DFT results

1. rock-salt ScN (Fm$\bar{3}$m), uniaxially strained by +2.4% along [110]: WC DOS near E$_F$ (about ±0.2 eV) 0.028 states/eV per atom
2. hexagonal MoRu (P$\bar{6}$m2): rSCAN DOS near E$_F$ (about ±0.2 eV) 0.842 states/eV per atom, average v$_F$ 5.277 10⁵ m/s